Simulation summary

GGA-PBE run on β-K2CO3 (remark: doubtful) finished: directionally averaged hole effective mass (harmonic mean) = 4.404 m_0
rigid-ion Morse (force field) run on SnSiO4 (space group Cmmm), under uniaxial strain of +1% in the [001] direction, other dimensions fixed finished: strain energy per atom = 1.378 meV/atom, uniaxial stress (+ tensile, − compressive) = 4.327 GPa
RPBE+D3 run on AuSbS2 (space group C2/m) (remark: doubtful) finished: avg. Fermi velocity v_F = 7.899 10⁵ m/s
GGA-PBE run on Pt3TeSSe4 (space group Cm) finished: average DOS within approximately ±0.2 eV of the Fermi level = 0.256 states/eV per atom